Calculated properties

| Compound | Symmetry | Case | Functional | Remark | Result |
|---|---|---|---|---|---|
| ZrTiGe2Si2 | C2 | (100) surface, 8.7 Å film | rSCAN | - | work function Φ 4.13 eV |
| CuAlCl4 | P-42c | neutral Cu vacancy, 24-atom cell, from the pure elements | DFT (r2SCAN) | - | formation energy 0.51 eV |
| lead(IV) fluoride | I4/mmm | neutral Pb vacancy (V_Pb), 25-atom supercell, Pb-rich conditions | DFT (LDA) | doubtful: it includes the strain energy of another functional's geometry | formation energy 12.92 eV |
| Ti2CN | R-3m | neutral Ti vacancy (V_Ti) (next to 6 C), cell size N_atoms = 32 | DFT-PBEsol | - | electronic density of states near the Fermi level (within about 0.4 eV) 0.295 states/eV per atom |
| zinc(II) oxide | - | (10-10) facet, 11.2 Å thin film | PW91 | - | E_surf 1.07 J/m^2 |
| zircon-type thorium orthogermanate | - | La at the Th position (La_Th), substituted fraction x = 1/6 | PBE0 | - | computed width of the largest electronic gap close to EF 5.405 eV; computed energy of the lowest unoccupied state relative to the highest occupied state 0.000 eV; cell spin magnetic moment 1 Bohr magnetons; highest spin magnetic moment among all atomic sites 0.132 Bohr magnetons |
| FePd | R-3m | (11-20) surface, 6.8 Å film | DFT-PBE | - | net spin moment 1.67 Bohr magnetons per atom |
| Ni2Pt | P-3m1 | (10-11) facet, 6.4 Å thin film | DFT-PBE | - | work function Φ 4.71 eV |